DFT results

| Compound | Space group | System | Theory | Average volume per atom [A^3/atom] |
|---|---|---|---|---|
| PtN2 | Pa-3 | -0.5% biaxial strain in the (111) plane | PBEsol | 9.2 |
| Ti₃Ru | Immm, no. 71 | - | r2SCAN | 15.7 |
| Ni₅GeSi | P4/mmm, no. 123 | - | PBEsol | 11.4 |
| chalcopyrite LiInSe2 | I-42d | - | r2SCAN | 26.3 |